First-principles data

We ran DFT (r2SCAN) on tetragonal Al2CaH4O8Si in I4_1/a and found that its compression modulus is 103 GPa.